Computed values

1. Mn5FeCo4 [P4/mmm, no. 123], (110)-oriented surface, 7.9-Å-thick slab: DFT (PBEsol) (remark: doubtful) surface formation energy 2.75 J m-2